1. Mg₂RuGa (space group P6₃/mmc, hexagonal), (101̄0) facet, 7.5 Å thick: r²SCAN surface formation energy 1.54 J/m2
2. NaHgF₃ (space group R3c, rhombohedral), (112̄0) facet, 5.9 Å thick: LDA theoretical electronic band gap 2.12 eV
3. TiFe3Al2 (space group P4/mmm), (110) surface, 12.2 Å film: GGA-PBEsol magnetization M 0.34 μ_B/atom
4. BaLa₂PdO₅ (space group P4/mbm, tetragonal), P_O center (6-fold site), substitution level 1/20: TM net magnetic moment of the simulation cell (spin only) 0.999 μ_B, highest spin magnetic moment among all atomic sites 0.250 μ_B
5. ullmannite-type IrSbSe, (001) facet, 9.3 Å thick: vdW-DF-cx VBM depth below vacuum 4.89 eV
6. Ba₂OsInO₆ (space group Fm3̄m, cubic), Na_Ba center, substitution level 1/6: HSE06 (remark: not the ground state) theoretical widest DOS gap near the Fermi level EF 1.541 eV, theoretical electronic gap between occupied and empty levels 0.000 eV, net magnetic moment of the simulation cell (spin only) 8 μ_B, highest spin magnetic moment among all atomic sites 1.600 μ_B
7. Ti₄VO₈ (space group C2/m, monoclinic), Vac_O× center (next to 2 Ti and 1 V), periodic cell with 26 atoms: r²SCAN DOS near EF (about ±0.4 eV) 0.356 states/eV per atom, spin polarization near the Fermi level 8.72 %, net magnetic moment of the simulation cell (spin only) 4.665 μ_B, highest spin magnetic moment among all atomic sites 1.810 μ_B
8. Hf₆Fe₅Ni (space group Immm, orthorhombic): GGA-PBEsol V/N 15.0 Å³ per atom
9. MgSc₂Au₄In (space group R3̄m, rhombohedral), (112̄0) facet, 7.0 Å thick: SOGGA (remark: doubtful: it includes the strain energy of another functional's geometry) surface formation energy 1.24 J/m2
10. ordered ReS₀.₅Te₁.₅ (space group P1̄, triclinic), free-standing 2D crystal, thickness of 2 layers: r2SCAN+D3(BJ)-ATM cleaving energy 0.31 J/m2
11. CoTi2Se4 (space group C2/m), (001) surface, 10.7 Å film: r²SCAN (remark: doubtful) work function Φ 5.25 eV
12. SrAu3Si2 (space group P-1), Sn substituting for Si (6-fold site), 1 in 8: r2SCAN+SOC (remark: doubtful: it includes the strain energy of another functional's geometry) substitution energy E_sub -0.19 eV
13. LaCo₂Ga₅ (space group Immm, orthorhombic): GGA-PBEsol B0 101 GPa
14. Mg2PdSn2 (space group I41/amd): r2SCAN+rVV10 DOS near EF (about ±0.2 eV) 0.200 states/eV per atom
15. ordered Sr₀.₅Ca₀.₅Pt₃Ga₂ (space group P6/mmm, hexagonal): r²SCAN B0 146 GPa
16. PdAu₃Al (space group C2/m, monoclinic), Nᵢ× center, periodic cell with 30 atoms: HSE03 DOS near EF (about ±0.4 eV) 0.249 states/eV per atom
17. VNi₂Ga (space group P4/mmm, tetragonal): PET-OMat-S (machine-learned potential) B0 174 GPa
18. Hf₂GaN (space group P6₃/mmc, hexagonal), V_Hf× center, 32-atom supercell, referenced to the pure elements: HSE06 (remark: doubtful: it includes the strain energy of another functional's geometry) formation energy E_f 2.82 eV
19. Mg₄CuIn (space group C2/c, monoclinic), (100) facet, 7.6 Å thick: HSE06 work function Φ 3.52 eV
20. corundum-type divanadium trioxide: HSE06 (remark: doubtful: it includes the strain energy of another functional's geometry) ΔHf -2.76 eV atom⁻¹ [lab value: formation enthalpy = -296 kcal/mol (298 K)]
21. TiSnS₄ (space group P222₁, orthorhombic), Al_Sn center, substitution level 1/4: GGA-PBEsol theoretical widest DOS gap near the Fermi level EF 1.340 eV, theoretical electronic gap between occupied and empty levels 0.000 eV
22. Rb₂NaIrBr₆ (space group P3̄m1, trigonal), (101̄0) facet, 12.7 Å thick: PET-OMAD-S+D3(BJ) (machine-learned potential) surface formation energy 0.24 J/m2
23. Al2O3 (space group Pbcn), Cd substituting for Al, 1 in 16: PBEsol+D3(BJ) net magnetic moment of the simulation cell (spin only) 1 μ_B, highest spin magnetic moment among all atomic sites 0.178 μ_B
24. ordered Cs₀.₅Rb₁.₅AgP₀.₅As₀.₅ (space group Pm, monoclinic): HSE06 E_mix (ref. Cs₄Ag₂PAs and Rb₄Ag₂PAs, both Amm2) 5.032 meV/atom